Simulation summary

r2SCAN+rVV10 predicts that a surface N atom (bonded to 3 Si; level with the surface's top heavy atom; one of 3 alike) of β-Si3N4(0001) with 6.0 Si-H and 6.0 NH per nm² has a bond length N-Si of 1.73 Å.

DFT (r2SCAN) predicts that the C_{Si}–N_{i} pair in Si-I (charge +1, Cs symmetry) has a bond length N-Si (the shortest at the defect, 64-site cell, one k-point) of 1.695 Å, a bond length C-Si (the shortest at the defect, 64-site cell, one k-point) of 1.867 Å and a net spin moment of 0 μB.